Calculated properties

Calculations on CaPtF₆(112̄0) with a ScSe(100) overlayer with r²SCAN+rVV10 with HSE06 band edges (remark: this method failed a lab check: a barrier's change between two metals on one substrate) yield an n-type Schottky barrier of 1.28 eV and a p-type Schottky barrier of 3.37 eV.

With a dielectric-dependent hybrid + spin-orbit coupling, we obtain for Sr₀.₅Ca₀.₅Zr₀.₅Ti₀.₅O₃/KTaₓNb₁₋ₓO₃ (x = 0.75), pseudomorphic on SrTiO₃(001) (remark: this method failed a lab check: barrier for electrons) an electron barrier from Sr₀.₅Ca₀.₅Zr₀.₅Ti₀.₅O₃ into KTa₀.₇₅Nb₀.₂₅O₃ of -1.08 eV.